compound & space group & case & theory & quadrupole coupling eQVzz/h of ⁶⁹Ga [MHz] & net spin on the atom (in its Voronoi cell) [electrons] \\
\hline
wurtzite GaN & P6$_{3}$mc & niobium-for-gallium substitution, charge +1, spin 1/2, about C1 symmetry, nucleus: Ga with 4 N at 1.92 to 1.97 Å, 3.24 Å from the atom with the most spin & PBEsol on HSE06 geometries & 13.0 & 0.011 \\